First-principles data

Within r2SCAN meta-GGA, an O vacancy near the interface of amorphous SiO2 on amorphous InGaZnO4 (model 2) (6.6 Å into the amorphous InGaZnO4 from interface 1) (remark: one site in one model; one charge is only metastable; the glass itself may hold the carrier; a nearby site is lower; a lower state of another sort isn't counted; a lower structure may be missing; the same calculation in HSE06 missed its lab check) is found to have an ε(+2/+1) − E_VBM, a-InGaZnO4 of 1.67 eV.